First-principles data

Q: What does transition-state theory on ωB97M-V//r2SCAN+rVV10 give for the reaction phenol → OPh* + H* (by O-H scission, opening one of the surface's Si-O bonds) on methylated amorphous SiO2 (a model of SiOCH), with 2.8 Si-CH3 and 1.4 OH per nm² (1.45 nm² cell, gas at 10 Pa) (remark: r2SCAN+rVV10 missed its lab check on sticking probabilities; one patch of a glass that a learned potential made; the slab may have a lower form)?
A: The Arrhenius activation energy of the reaction from the adsorbed state (250 °C) is 1.13 eV, the log10 of the rate constant of the reaction from the adsorbed state in s⁻¹ (250 °C) is 1.7, the log10 of the reverse rate constant in s⁻¹ (250 °C) is 1.5 and the log10 of the forward rate per site in s⁻¹, ignoring the reverse reaction (250 °C) is -4.0.

Task: estimate the transition-state theory on r2SCAN+rVV10 result for the reaction O-H* + Hf(NMe2)4 → O-Hf(NMe2)3* + HNMe2 (Hf(NMe2)4 = tetrakis(dimethylamido)hafnium) at a full inhibitor layer of (dimethylamino)trimethylsilane (bound by SiMe3(NMe2) + H* → SiC3H9* + C2H7N; 2.0 per nm²), less one molecule per cell, on β-Si3N4(0001) with 6.0 OH and 6.0 NH per nm² (1.50 nm² cell, gas at 10 Pa) (remark: not checked against measurements; from a constrained structure, not a true saddle; the slab has a lower form; with estimated vibrations).
Answer: Arrhenius activation energy of the reaction from the adsorbed state (250 °C) 0.17 eV, log10 of the prefactor of the reaction from the adsorbed state in s⁻¹ (250 °C) 13.1, log10 of the rate constant of the reaction from the adsorbed state in s⁻¹ (250 °C) 11.5, log10 of the reverse rate constant in s⁻¹ (250 °C) 4.3 and log10 of the reaction probability per collision (250 °C) 0.0